DFT results

compound	system	theory	remark	SOC-induced change in the optical effective mass (undoped host, rigid-band approximation, same electron concentration) [%]
Si-doped GaP (F-43m, 3.9×10²⁰ cm⁻³, 1.56% of Ga sites substituted)	periodically repeated neutral dopants, lattice constants fixed at the undoped r2SCAN values	DFT-r2SCAN	the same calculation in HSE06 missed its lab check	0.0
wz-CdSe (P6_3mc) with 2.78% Br substitution on the Se sublattice, 4.9×10²⁰ cm⁻³	neutral dopant superlattice, r2SCAN+rVV10 cell parameters of the undoped host	DFT-r2SCAN	the same calculation in HSE06 missed its lab check	0.0